Zn7CdS4Se3Te [Pm]
functional: DFT-PBE
ΔH_f: -0.68 eV per atom